At the r2SCAN+rVV10 level, a surface Mo atom (bonded to 10 Mo, and to C of the adsorbate; level with the adsorbate-free surface's top heavy atom; one of 2 alike) beside intact adsorbed PhSH on clean Mo(110) (coverage 0.89 per nm²) (remark: at best metastable, as a reacted form is lower) shows a smallest bond length d(Mo–Mo) of 2.63 Å, a longest Mo–Mo bond of 3.17 Å and an interatomic distance of the Mo-C bond (substrate to adsorbate) of 2.48 Å.